First-principles data

We ran rev-vdW-DF2 on F adatom on the Mo(110) surface with an initial O areal density of 6.2 nm⁻² (lateral cell area: 1.12 nm²) (remark: this method missed its lab check on clean surfaces) and found that its adsorption energy (negative values indicate binding) is -5.19 eV and its shift in adsorption energy vs. the clean surface (positive if weaker) is -0.01 eV.
When As on Ga's site at the intrinsic stacking fault on (111) in GaAs in F-43m (charge 0) is calculated with PBEsol on rescaled r²SCAN geometries (VASP) (remark: not checked against measurements), the E_seg at the site nearest the fault plane, negative for binding is -0.177 eV.
We ran r²SCAN+rVV10 on Hf(OEt)4 adsorbed on Ru(0001), with a full layer of H in fcc hollows (intact molecule, surface coverage 0.63 nm^-2) (remark: not checked against measurements; counts from the monomer, though the vapour can be largely dimers; at best metastable, as a reacted form is lower in r2SCAN+rVV10) and found that its E_ads (negative for stable adsorption) is -1.07 eV.
We ran r2SCAN on zinc- and hafnium-codoped wurtzite AlN, with 16.7% and 16.7% of cation sites occupied, respectively ((0001) thin film under +1% biaxial strain, one quasirandom Al₃₂Zn₈Hf₈N₄₈ supercell) (remark: not checked against measurements) and found that its longitudinal acoustic velocity along c (open circuit) is 7.39 km s⁻¹.